Computed values

Compound	Space group	System	Functional	Remark	VBM depth below vacuum [eV]
Cd<sub>2</sub>OSe	#122	(110) surface plane, 7.9 Å thick film	HSE06	-	6.11
Cs<sub>2</sub>GeCl<sub>5</sub>Br	#107	(100) surface plane, 11.0 Å thick film	r2SCAN	-	7.00
Hf<sub>4</sub>PtS<sub>10</sub>	#12	2D sheet, thickness 1 layer	r2SCAN+D3(BJ)	-	6.56
K2NaNbSe4	I-42m	(100) surface, 15.9 Å film	TASK	doubtful: the cells may differ in a second way, such as a distortion that only some of them made, so their differences needn't come from the stated change	5.99
ordered Sn<sub>0.8</sub>Ge<sub>0.2</sub>Te	#166	(11-20) surface plane, 8.8 Å thick film	mBEEF	-	4.64
FeWO4Cl	P4/nmm	sheet, 1 layer	r2SCAN+rVV10+SOC	not the ground state	8.40
Cs4RuO4	C2/m	(010) surface, 6.6 Å film	HSE06	-	1.72
Ba<sub>2</sub>SnTe<sub>3</sub>	#164	(11-20) surface plane, 7.1 Å thick film	r2SCAN	-	3.66